* amorphous-phase InGaZnO₄, O atom (bonded to 2 In and 2 Ga at 2.04 to 2.20 Å), defect-free, melt-quenched sample 6: DFT-r2SCAN (remark: such values missed their lab check; a learned potential made the glass) C_Q (e²qQ/h) of ¹⁷O 2.67 MHz, asymmetry ηQ of the quadrupole coupling tensor 0.43